* alpha-Al2O3 (R-3c), C on O's site next to Ca on Al's site, charge -1, spin 1, about C1 symmetry: DD-PBE0 on HSE06 geometries total spin population on the Al atoms 0.13 electrons, total spin population on the C atoms 1.51 electrons, total spin population on the Ca atoms 0.06 electrons, total spin population on the O atoms 0.30 electrons